Simulation summary

crystal	symmetry	case	method	calculated minimum direct energy gap [eV]
InGa₂P₂As	I-4m2, No. 119	at 0.5 GPa	GW (G₀W₀@r²SCAN)	1.721